Crystal; Space group; Theory; Energy measured from that of the Pmm2 ordering with an unlike-pair fraction of 38% [meV atom⁻¹]
In5Ga3As8; Pm, No. 6; PBEsol; 3.775